{"compound": "α-silver gallium oxide", "system": "W dopant on a Ga site, on 1 of 7 sublattice sites", "method": "PBEsol", "remark": "doubtful: the moment doesn't fit the electron count, so bands are partly filled on this k-mesh", "M_tot per cell [μ_B]": 1.673, "maximum site-projected spin moment [μ_B]": 1.013}
{"compound": "CaPdF5", "space_group": "C2/c", "system": "O substituting for F (site 1 of 3), 5% O", "method": "PBEsol", "remark": "doubtful: a missing or small moment may come from starting with too little spin, or none", "M_tot per cell [μ_B]": 1, "maximum site-projected spin moment [μ_B]": 0.405}
{"compound": "MoSi2-type Ti2Pd", "space_group": "I4/mmm", "system": "Mn dopant on a Ti site, on 1 of 18 sublattice sites", "method": "PBEsol", "remark": "doubtful", "M_tot per cell [μ_B]": 2.538}
{"compound": "lithium thallium iodide Li2TlI3", "space_group": "P-4m2", "system": "Hg dopant on a Tl site, on 1 of 4 sublattice sites", "method": "optB86b-vdW", "remark": "doubtful", "M_tot per cell [μ_B]": 0.332, "maximum site-projected spin moment [μ_B]": 0.070}
{"compound": "potassium lanthanum indium chloride KLaIn2Cl6", "space_group": "R3", "system": "neutral H in an interstitial position, cell size N_atoms = 30", "method": "r2SCAN", "M_tot per cell [μ_B]": 1, "maximum site-projected spin moment [μ_B]": 0.117}
{"compound": "Cd3ZnS3Se", "space_group": "Cm", "system": "Cu dopant on a Zn site, on 1 of 4 sublattice sites", "method": "BEEF-vdW", "remark": "doubtful: the moment doesn't fit the electron count, so bands are partly filled on this k-mesh", "M_tot per cell [μ_B]": 0.571, "maximum site-projected spin moment [μ_B]": 0.184}
{"compound": "SrMg2WN4", "space_group": "Pmn21", "system": "neutral Mg vacancy, 32-atom cell", "method": "r2SCAN", "M_tot per cell [μ_B]": 2, "maximum site-projected spin moment [μ_B]": 0.351}
{"compound": "pyrochlore gadolinium stannate", "system": "Si dopant on an O site (next to 4 Gd), on 1 of 28 sublattice sites", "method": "rev-vdW-DF2+U+SOC", "remark": "doubtful", "M_tot per cell [μ_B]": 57.63, "maximum site-projected spin moment [μ_B]": 6.873, "magnitude of the largest atomic orbital magnetic moment [μ_B]": 0.009}
{"compound": "L21 MnCo2Si", "system": "Sc dopant on a Co site, on 1 of 16 sublattice sites", "method": "PBEsol", "M_tot per cell [μ_B]": 39.95, "maximum site-projected spin moment [μ_B]": 2.973}
{"compound": "In4Al3P2As5", "space_group": "P1", "system": "neutral P vacancy (next to 3 Al and 1 In), 28-atom cell", "method": "r2SCAN+D3(BJ)", "remark": "doubtful", "M_tot per cell [μ_B]": 0.333, "maximum site-projected spin moment [μ_B]": 0.041}
{"compound": "thorium(IV) nitride (Th3N4)", "space_group": "R-3m", "system": "neutral Th vacancy defect (6-fold site), cell size N_atoms = 28", "method": "r2SCAN", "remark": "doubtful", "M_tot per cell [μ_B]": 0.417, "maximum site-projected spin moment [μ_B]": 0.045}
{"compound": "Cs2HgI4", "space_group": "P21", "system": "neutral Cs interstitial, 28-atom cell", "method": "r2SCAN", "remark": "doubtful", "M_tot per cell [μ_B]": 0.997}
{"compound": "Ir-Co-Cu-Al compound IrCoCu2Al6", "space_group": "P3m1", "system": "neutral Co-on-Al antisite defect (next to 6 Al, 3 Co and 3 Cu), cell size N_atoms = 40", "method": "LDA", "remark": "doubtful", "M_tot per cell [μ_B]": 2.472}
{"compound": "SnSSe", "space_group": "P3m1", "system": "P dopant on a Se site (site 4 of 4), 8.33% P doping", "method": "r2SCAN+rVV10", "remark": "doubtful: the moment doesn't fit the electron count, so bands are partly filled on this k-mesh", "M_tot per cell [μ_B]": 0.750, "maximum site-projected spin moment [μ_B]": 0.116}
{"compound": "CdGeO3 perovskite", "space_group": "Pnma", "system": "Bi substituting for Ge, 1 in 8", "method": "PBEsol", "M_tot per cell [μ_B]": 0.922, "maximum site-projected spin moment [μ_B]": 0.124}
{"compound": "X1-LSO", "system": "Na dopant on a Lu site (site 2 of 2), on 1 of 8 sublattice sites", "method": "PBEsol", "remark": "doubtful: the cell isn't fully relaxed", "M_tot per cell [μ_B]": 2, "maximum site-projected spin moment [μ_B]": 0.317}
{"compound": "ferroelectric LiTaO3", "space_group": "R3c", "system": "Ga substituting for Li, 1 in 8", "method": "TM", "remark": "doubtful: the moment doesn't fit the electron count, so bands are partly filled on this k-mesh", "M_tot per cell [μ_B]": 0.694, "maximum site-projected spin moment [μ_B]": 0.093}
{"compound": "tetragonal barium tungstate", "system": "Cu dopant on a W site, 12.5% Cu doping", "method": "MS1", "M_tot per cell [μ_B]": 5, "maximum site-projected spin moment [μ_B]": 0.992}
{"compound": "B4 magnesium selenide", "system": "Sn dopant on a Se site, on 1 of 24 sublattice sites", "method": "PBEsol", "M_tot per cell [μ_B]": 2, "maximum site-projected spin moment [μ_B]": 0.552}
{"compound": "iron tetranitride (FeN4)", "space_group": "P-1", "system": "As dopant on a N site (3-fold site), on 1 of 28 sublattice sites", "method": "HISS", "M_tot per cell [μ_B]": 0.000, "maximum site-projected spin moment [μ_B]": 0.261}
{"compound": "rubidium lithium tungsten oxide RbLiWO4", "space_group": "I-4", "system": "neutral Li vacancy defect, cell size N_atoms = 28", "method": "PBEsol", "M_tot per cell [μ_B]": 1, "maximum site-projected spin moment [μ_B]": 0.096}
{"compound": "ordered In0.75Ga0.25Se", "space_group": "Cm", "system": "Pb dopant on an In site (site 3 of 3), on 1 of 12 sublattice sites", "method": "r2SCAN+rVV10", "remark": "doubtful", "M_tot per cell [μ_B]": 0.111, "maximum site-projected spin moment [μ_B]": 0.014}
{"compound": "BaTa6O16", "space_group": "Amm2", "system": "P substituting for O (site 10 of 10), 3.12% P", "method": "r2SCAN", "M_tot per cell [μ_B]": 1, "maximum site-projected spin moment [μ_B]": 0.550}
{"compound": "antimony trisulfide (Sb2S3)", "system": "neutral Sb vacancy defect (3-fold site) in a sheet, cell size N_atoms = 30", "method": "r2SCAN", "M_tot per cell [μ_B]": 1, "maximum site-projected spin moment [μ_B]": 0.189}